compound; space group; system; method; vdW-corrected r2SCAN ω_min over optical modes at Γ and cell-doubling modes [1/cm]
NaAuSe; Pnma; element: Na; r2SCAN+rVV10; 20
CdK4P2; R-3m; element: K; r2SCAN+rVV10; 29
Br6CeCs2; Fm-3m; element: Cs; r2SCAN+rVV10; 23